crystal  symmetry  theory  aggregate shear-wave velocity VS [km/s]  elastic-constant Debye temperature TD [K]
Hf₂MnPt₉  No. 123  DFT (PBEsol)  2.352  314.8